C4 F9 K1 O3 S1 (P-1, triclinic) by r²SCAN+rVV10 → ΔEf -1.66 eV/atom
ordered Sr0.25Ca0.75S (P4/mmm, tetragonal) by DFT (r2SCAN) → average electron effective mass 0.43 mₑ
O3-NaVS2 (R-3m, rhombohedral) by DFT (r2SCAN) → Vzz(Na) -0.41 ×10²¹ V/m², EFG asymmetry (Na) 0.39, abs(CQ) for Na 1.03 MHz, Na NQR frequency ν_NQR (highest line) 0.527 MHz, Vzz(V) -5.47 ×10²¹ V/m², EFG asymmetry (V) 0.45
YFe4Ga8 (I4/mmm) by DFT (r2SCAN) → resistivity–mean free path product along the worst axis 22.1 ×10⁻¹⁶ Ω m²
La8 Si1 Sn2 (C2/m, monoclinic) by DFT (r2SCAN) → magnetic ordering temperature in the mean-field approximation 54 K, Weiss constant θ 54 K
Ag2 Hg1 Np1 O6 (P-1, triclinic) by DFT (r2SCAN) → shortest Np–O distance 1.89 Å, shortest Hg–O distance 1.99 Å, shortest Ag–O distance 2.18 Å
Ag3 F8 Ti1 (C222, orthorhombic) by DFT (r2SCAN) → shortest Ti–F distance 1.86 Å, shortest Ag–F distance 2.15 Å
Ca2AmSbO6 (Pc) by DFT (r2SCAN) → average electron effective mass 10.00 mₑ